Simulation summary

[r²SCAN+rVV10] SbSeSn2 (#166): volume = 27.3 Å³/atom
[DFT-r2SCAN] TlBa2LaTi4O12 (Amm2): energy of formation = -3.23 eV/atom
[phonons at Γ and the response to a field (r²SCAN)] SiTe2 (I-42d), temperature: 900, bands: hse06, carriers: electrons, doping: 19: static permittivity, as AMSET was given it = 9.4, polar phonon's effective energy = 23 meV
[DFT-r2SCAN] KNiF5 (P212121): shear modulus = 15 GPa, Young's modulus = 37 GPa
[DFT-r2SCAN] (100)-oriented AlCu6Si surface (#25): work function = 4.61 eV
[r²SCAN+D4] lithium iodide (#225): theoretical band gap = 5.01 eV; vs lab value: band gap 6.1 eV (rock salt, mostly low-temperature values)
[DFT-PBEsol] V4C3 (Cmmm): volume = 9.7 Å³/atom
[DFT-HSE06] AuIn3Te5 (#1): theoretical band gap = 1.05 eV
[linear response in r²SCAN] B6HfMg2 (#191): electron-phonon coupling λ in r2SCAN = 0.42
[r²SCAN+rVV10] (01-12)-oriented AsGa3Se3 surface (#160) (remark: may be polar): surface energy = 0.70 J/m2
[r²SCAN+U] CaO3V (#62): density = 3.34 g/cm³, energy above competing phases = -10 meV/atom; vs lab value: CaO3V (perovskite type, Pnma): density 4.291 g/cm³ (X-ray cell volume)
[DFT-r2SCAN] BCa3Sb (#221): bulk modulus = 40 GPa
[DFT-r2SCAN] C3TiW2 (#166): volume = 10.1 Å³/atom
[isotropic Eliashberg theory in r²SCAN] C2Mo2V (#166): superconducting temperature by isotropic Eliashberg theory in r2SCAN, with any correction for spin-orbit coupling = 6.5 K
[r²SCAN+rVV10] Mg3S4V (#221): shear modulus = 60 GPa, Young's modulus = 145 GPa
[DFT-r2SCAN] Al2Ga2Mn (#224): net moment = 0.00 μB/atom
[r²SCAN+U] Au3Cr7O12 (P-31m): theoretical band gap with spin-orbit coupling = 1.22 eV
[DFT-r2SCAN] GaNZr2 (#194), spin-orbit: if heavy: phonon-limited resistivity at 300 K along the best direction in r2SCAN, with any correction for spin-orbit coupling = 27.52 μΩ cm, ratio of the highest to the lowest resistivity by direction in r2SCAN, with any correction for spin-orbit coupling = 1.19, phonon-limited resistivity at 77 K by Ziman's formula in r2SCAN, with any correction for spin-orbit coupling = 4.49 μΩ cm, rise of the phonon-limited resistivity with temperature at 300 K in r2SCAN, with any correction for spin-orbit coupling = 0.378 % per K, Drude lifetime of the electrons at 300 K in r2SCAN, with any correction for spin-orbit coupling = 10.3 fs, plasma energy in r2SCAN, with any correction for spin-orbit coupling = 4.04 eV
[HSE06, on the structure from r²SCAN, of the electrons alone, at long wavelengths] La2O11Ti4 (#159): birefringence in HSE06 = 0.067, refractive index in HSE06 = 2.360
[DFT-HSE06] CuF2Li3O2 (#12): theoretical least direct gap = 3.02 eV
[DFT-r2SCAN] LaMoO6SrV (#4): density = 6.33 g/cm³, energy above competing phases = 26 meV/atom, cohesive energy = 6.26 eV/atom
[DFT-HSE06] Ir2LuSb2V (#122): volume = 20.0 Å³/atom
[DFT-HSE06] Ce2Dy6Lu4Pt3Al2Sn7O42 (P-3m1) (remark: 4f levels left out): theoretical band gap = 1.99 eV
[DFT-HSE06] CeInNSe2 (#166): theoretical band gap = 1.85 eV
[the Bethe-Salpeter equation (on r²SCAN's bands)] rutile titanium dioxide (#136): binding energy of the lowest singlet exciton by the Bethe-Salpeter equation = 0.229 eV, separation of the lowest singlet from the first that isn't dark = 172 meV, height of the lowest singlet exciton above the lowest triplet = 5.1 meV; vs lab value: exciton binding energy 4 meV (rutile, 1.6 K, approximate, 1s exciton peak below main edge, wavelength-modulated optical absorption)
[DFT-HSE06] O6Pa2Sr (#164): net moment = 0.00 μB/atom
[strained cells' stresses (r²SCAN+rVV10)] ordered W0.5Mo0.5Te0.5Se1.5 (#31), temperature: 600, bands: hse06, carriers: electrons, doping: 19: longitudinal modulus, as AMSET was given it = 93 GPa
[r²SCAN+U] NiO6PtRh2 (#146), temperature: 300: share of the heat-carrying phonons' scattering that is by four-phonon collisions at 300 K by the Boltzmann equation in r2SCAN+U = 2.2 %, free path beyond which half of the heat is carried at 300 K by the Boltzmann equation in r2SCAN+U = 181.3 nm
[DFT-r2SCAN] BaMg2N4W (#152), temperature: 300: lattice thermal conductivity along c at 300 K by the Boltzmann equation in r2SCAN = 8.16 W/(m K)
[DFT-r2SCAN] Nb3O7F (Pmmn), (001) surface: surface energy = 0.76 J/m2
[DFT-r2SCAN] L12 GeNi3: resistivity at 300 K of a square wire 8 nm wide in r2SCAN, with any correction for spin-orbit coupling = 67.1 μΩ cm, Drude lifetime of the electrons at 300 K in r2SCAN, with any correction for spin-orbit coupling = 35.6 fs, phonon-limited resistivity at 77 K by Ziman's formula in r2SCAN, with any correction for spin-orbit coupling = 5.54 μΩ cm, plasma energy in r2SCAN, with any correction for spin-orbit coupling = 1.91 eV, rise of the phonon-limited resistivity with temperature at 300 K in r2SCAN, with any correction for spin-orbit coupling = 0.366 % per K, ratio of the highest to the lowest resistivity by direction in r2SCAN, with any correction for spin-orbit coupling = 1.00
[DFT-r2SCAN] ordered In0.5Al0.5O (#166): width of the hyperbolic range of photon energy = 0.00 eV, chroma C* = 9, lightness L* = 63, redness a* = 2, yellowness b* = -9, share of sunlight that a flat surface absorbs = 68 %